Simulation summary

## 4H-SiC, N_i defect
DD-RSH-CAM results
remark: a lower state may be missing; this method missed its lab check
lowest stable defect charge state: -1 e